{"formula": "LuAlO3", "sg": "C2/m", "case": "at 2 GPa", "xc": "PET-OMat-S+D3(BJ) (machine-learned potential)", "volume [Å3/atom]": 11.1}
{"formula": "Ag3In3Ni4", "sg": "P2/m", "case": "+1.5% biaxial strain parallel to (100)", "xc": "PBE", "volume [Å3/atom]": 17.7}
{"formula": "Al2BiO6Ti", "sg": "P4/mmm", "xc": "MACE-MPA-0 (machine-learned potential)", "volume [Å3/atom]": 10.4}
{"formula": "F5P", "sg": "I4/m", "xc": "PBE+D3(BJ)", "volume [Å3/atom]": 13.1}